DFT results

[r2SCAN] ZrTiGa2 [Pmmm]: Zr-4d N(EF) per eV per Zr atom = 0.73, Ti-3d N(EF) per eV per Ti atom = 1.09, Ga-4s N(EF) per eV per Ga atom = 0.029, Ga-4p N(EF) per eV per Ga atom = 0.17